Calculated properties

bare Mo(110), reaction HfCp(OMe)3 → Hf(OMe)3* + C5H5* (HfCp(OMe)3 = (cyclopentadienyl)trimethoxohafnium), 1.12 nm² cell; r2SCAN+rVV10 (remark: not checked against measurements); reaction energy before product desorption, relative to the separated reactants -3.71 eV
surface step CHCH(O)CHC* + O* → CCHCH(C)O* + OH* on the (0001) face of ruthenium; optB88-vdW//rev-vdW-DF2 (remark: not checked against measurements); energy change of the surface reaction, each species adsorbed on its own 0.48 eV
surface reaction C5H5* → cyclo[CCHCHCHCH]* + H* on RuAl(100) (Al termination); r2SCAN+rVV10//rev-vdW-DF2 (remark: not checked against measurements); energy change of the surface reaction, each species adsorbed on its own 0.59 eV
a-Si₃N₄ slab terminated by NH₂ (4.3 nm⁻²) and NH (4.3 nm⁻²), reaction [C4H10N]H* + Ru(EtCp)2 → [C4H10N]Ru(EtCp)* + EtCpH (Ru(EtCp)2 = bis(ethylcyclopentadienyl)ruthenium) at a full inhibitor layer of butylamine (bound by BuNH2 → C4H11N*; 1.7 per nm²), 1.16 nm² surface unit cell; optB88-vdW//r2SCAN+rVV10 (remark: not checked against measurements; a spectator ligand has slipped on or left its metal; its edge-sharing tetrahedra may be unusually reactive; one patch of a glass that a learned potential made; other bonds change too; the slab has a lower form); reaction energy before product desorption, relative to the separated reactants 1.59 eV